DFT results

NiFe2O4 (Pmma); DFT (r2SCAN); mass per unit volume: 5.34 g cm⁻³; decomposition energy (negative if stable): 65 meV atom⁻¹; cohesive energy Ec: 5.14 eV atom⁻¹ [experimental value: NiFe2O4 (spinel, Fd-3m): density 5.368 g/cm³ (calculated from cell)]
EuTh2As2 (Pnma); DFT (r2SCAN); mass per unit volume: 9.03 g cm⁻³; decomposition energy (negative if stable): 200 meV atom⁻¹; cohesive energy Ec: 5.09 eV atom⁻¹; density of states at the Fermi level: 0.70 per eV per atom
(H3O)Cs3(SO4)2·H2O (P1); DFT (r2SCAN); formation energy from the elements: -1.6 eV atom⁻¹
cristobalite-type boron arsenate; hybrid DFT (HSE06); calculated smallest direct gap: 7.30 eV
SiH2Se (Cm); r2SCAN+D4; formation energy from the elements: -0.2 eV atom⁻¹
TaFeP (Pnma); DFT (r2SCAN); bulk modulus B0: 285 GPa
BaVHO2 (P4/mmm); DFT (r2SCAN); site magnetic moment (max.): 1.38 μ_B; net magnetization: 0.00 T; energy by which FM order is favored over the best competing order: -137 meV per magnetic atom
Co2P3O10 (P21), element: Li; the filling of voids (a learned potential's choice of filling); lithium uptake in atoms per formula unit: 1